crystal & space group & system & functional & remark & result \\
\hline
VIr3 & Pm-3m & on the lattice of TiIr3 & r²SCAN+rVV10 & - & density of states within about 0.2 eV of the Fermi energy 0.497 states/eV per atom; avg. Fermi velocity v$_F$ 5.071 10⁵ m/s; Drude ħω_p (rms average over x, y and z) 5.456 eV; direction-averaged ρλ 11.01 10⁻¹⁶ Ω m² \\
Au2 Ba1 Se1 Si1 Te3 & No. 1 & - & TASK & - & conduction-band effective mass 0.45 m_e \\
ordered Mg$_{0.5}$Zn$_{0.5}$O & No. 115 & +2% biaxial strain in the (001) plane & DFT (PBEsol) & without LO-TO splitting & maximum zone-center phonon frequency (no LO-TO splitting) 585 1/cm \\
Ti5S4 & I4/m & - & PET-OMat-S (machine-learned potential) & - & C$_{44}$ 61.00 GPa; Poisson's ratio from the Hill-averaged bulk and shear moduli 0.269; longitudinal sound velocity v$_l$ (polycrystalline) 6.436 km/s; transverse elastic wave velocity in the polycrystal 3.620 km/s; θ$_D$ from elastic constants 470.3 K \\